Computed values

- YZrMo4 in F-43m, Hf on the Zr site (Hf_Zr), 1 in 4: N12 density of states within about 0.4 eV of the Fermi level 0.908 states/eV per atom
- Ti4NiGaN2 in P-6m2: HSE06 hybrid DFT density of states within about 0.4 eV of the Fermi level 0.429 states/eV per atom